{"formula": "Ru-substituting Ni at the [001] symmetric tilt Σ5 (210) grain boundary in CsCl-type RuAl", "case": "solute coverage of one atom per 1.19 nm²", "xc": "r²SCAN", "remark": "not checked against measurements", "solute binding energy at the most stable site relative to a substitutional site in bulk RuAl, negative if bound [eV]": 0.12}